Calculated properties

Q: What does r2SCAN+rVV10 give for the ligand transfer F* + SiHCl(CH3)2 → Cl* + SiHF(CH3)2, which hands Cl to a top Y atom (originally bonded to 3 O and 3 F) on fluorinated bixbyite Y2O3(111), with 3.1 F per nm² (1.94 nm² cell)?
A: The Cl-Y distance at the transition state (a bond that the reaction forms) is 4.50 Å, the Si-F distance at the transition state (a bond that the reaction forms) is 1.91 Å, the Si-Cl distance at the transition state (a bond that the reaction breaks) is 2.37 Å, the F-Y distance at the transition state (a bond that the reaction breaks) is 2.44 Å and the lower bound on the transition state's imaginary frequency is 108 cm-1.